Task: estimate the PET-MAD-S 1.6+D3(BJ) (machine-learned potential) result for an ultrathin sheet of brucite (H2MgO2) (5-layer stack).
Answer: cleavage energy Ecl 0.63 J/m²